* gaseous Ti(SiH3)(NMe2)3, name: tris(dimethylamido)(silyl)titanium: ωB97M-V//ωB97X-D3(BJ) change in cation energy upon geometry optimization from the neutral structure (cation rearranges) -2.24 eV
* gaseous TiCl4(thf), name: tetrachloro(tetrahydrofuran)titanium: ωB97M-V//ωB97X-D3(BJ) positive-ion energy change on relaxing from the neutral's geometry -1.13 eV, anion relaxation energy (E_relaxed − E_neutral geometry) -0.54 eV